Task: estimate the r²SCAN+rVV10 result for an isolated slab with 8 metal-atom layers built from bulk ferroelectric Pca21 Hf₀.₅Zr₀.₅O₂ in the (101) orientation (polar axis c, Hf and Zr in alternate planes, with 1 × (O replaced by N on the positive face and H⁺ added on the negative face) per 37 Å² cell) (remark: not checked against measurements).
Answer: average nearest-neighbour bond length in cation plane 7 starting from the polarisation's positive face 2.134 Å and average nearest-neighbour bond length in cation plane 8 starting from the polarisation's positive face 2.071 Å

Q: What does r²SCAN+rVV10 give for an antipolar Pbca HfO₂ (210) slab in vacuum (7 cation layers) (Miller indices referred to a 10.0 × 5.2 × 5.0 Å cell, clean surface) (remark: not checked against measurements)?
A: The mean metal–ligand bond distance ⟨d⟩ in metal layer 7 numbered from the termination with the higher vacuum level is 2.061 Å.

Task: estimate the r²SCAN+rVV10 result for an isolated slab with 8 metal-atom layers built from bulk ferroelectric Pca21 ZrO₂ in the (011) orientation (polar c axis, +1.5% in-plane biaxial strain, unpassivated, face labels refer to the polarization before relaxation) (remark: not checked against measurements; the film left that phase as it relaxed, and what it became depends on the search).
Answer: average nearest-neighbour bond length in cation plane 7 starting from the polarisation's positive face 2.146 Å and average nearest-neighbour bond length in cation plane 8 starting from the polarisation's positive face 2.122 Å